Calculated properties

Formula & Symmetry & Case & Method & Spin-up minus spin-down electron count in the atom's Voronoi cell [electrons] & net p-electron spin within the atom's projector augmented-wave sphere [electrons] & d-orbital spin population in the atom's PAW sphere [electrons] \\
\hline
monoclinic HfO2 & P21/c & Sc on Hf's site next to W on Hf's site, charge +2, spin 1/2, about C1 symmetry, nucleus: Hf with 7 O at 2.04 to 2.25 Å, 2.25 Å from the atom with the most spin & HSE06 hybrid DFT & -0.011 & -0.001 & -0.011 \\